Compound & Symmetry & System & Theory & Enthalpy of formation [eV atom⁻¹] & expt. \\
\hline
CrBiBPTe6 & R3, no. 146 & - & r2SCAN+rVV10 & -0.18 & - \\
C6H4N6Se2 & P-1 & - & r2SCAN+D4 & 0.15 & - \\
VOF2 & Pmma, no. 51 & - & r2SCAN+U+rVV10 & -2.83 & - \\
Ga2Ni2O5 & P-1, no. 2 & - & r2SCAN+U & -1.76 & - \\
MoMn2MgO6 & Pna21, no. 33 & - & r2SCAN+U & -2.20 & - \\
ScC6N9 & R32, no. 155 & nonmagnetic calculation & r2SCAN+rVV10 & 0.01 & - \\
Nb3B & Cmcm & - & r2SCAN & -0.28 & - \\
CuNiZr & Cmcm, no. 63 & nonmagnetic calculation & r2SCAN & -0.35 & - \\
TaO5N & P-421m, no. 113 & - & r2SCAN+rVV10 & -1.65 & - \\
NiCu2SiS4 & Fmm2, no. 42 & - & r2SCAN & -0.54 & - \\
Hf2P3 & P63/mmc, no. 194 & nonmagnetic calculation & r2SCAN+rVV10 & -1.01 & - \\
Cs48CrAg15Te16 & I4mm & - & r2SCAN & -0.66 & - \\
Mn2HfC2 & P-3m1, no. 164 & - & r2SCAN & -0.36 & - \\
Fe3BiO6 & Pna21, no. 33 & - & r2SCAN+U+rVV10 & -1.52 & - \\
RuNbCrSe6 & P-1, no. 2 & - & r2SCAN+rVV10 & -0.70 & - \\
Ti5Fe4Ru & P4/m & - & r2SCAN & -0.34 & - \\
Cu6Sn & P312 & - & r2SCAN & 0.03 & - \\
HfSrS4 & P21, no. 4 & - & r2SCAN+rVV10 & -1.67 & - \\
HfZrSe2 & Pmma & - & r2SCAN+rVV10 & -1.20 & - \\
FeSe & I-4m2 & - & r2SCAN & -0.29 & FeSe (P4/nmm): formation enthalpy = -75.3 kJ/mol (298 K) \\
CuAgBaGeSe4 & I-4, no. 82 & - & r2SCAN+rVV10 & -0.82 & - \\
CaSb2Se3S & Pnma, no. 62 & nonmagnetic calculation & r2SCAN+rVV10 & -0.85 & - \\
Y3O4 & C2/m, no. 12 & - & r2SCAN+rVV10 & -3.69 & - \\
Cs2Cd3Te4 & Ibam & - & r2SCAN+rVV10 & -0.87 & - \\